compound & space group & system & method & remark & result \\
\hline
FeGa$_{2}$S$_{4}$ & - & nanosheet, under an in-plane biaxial strain of +1.5% & DFT (PBE) & - & density of states within about 0.2 eV of the Fermi level 0.464 states/eV per atom; spin polarisation near the Fermi level -75.37 %; largest spin moment on one atom 3.396 μB \\
HfTi2NbN4 & P2/m & - & PET-OMat-S (machine-learned potential) & - & bulk modulus 263 GPa \\
Co3Pd & Pmmm & - & DFT (PBE) & - & net magnetic moment 1.37 μB per atom \\
BaMnF$_{4}$ & Cmc2$_{1}$, No. 36 & - & r2SCAN meta-GGA & - & net magnetic moment 0.00 μB per atom \\
PtAl & P4/mmm, No. 123 & - & PW91 & - & density of states within about 0.4 eV of the Fermi level 0.336 states/eV per atom \\
Mn$_{3}$Sn$_{2}$O$_{9}$ & Cc, No. 9 & - & r2SCAN meta-GGA & - & largest spin moment on one atom 3.640 μB \\
Hf$_{3}$ZrO$_{8}$ & P-4m2, No. 115 & under biaxial strain of -1% in the (100) plane & DFT (PBE) & - & lattice constant c 10.40 Å; density 9.284 g/cm³; mean distance to the nearest neighbour 2.074 Å; shortest distance from O to its first shell of neighbours 2.067 Å; longest distance from O to its first shell of neighbours 2.090 Å; strain normal to the (100) plane 0.803 % \\
Zr$_{2}$SbN$_{2}$ & I4/mmm, No. 139 & 2 GPa & r2SCAN meta-GGA & without LO-TO splitting & highest zone-center phonon frequency 706 cm⁻¹ \\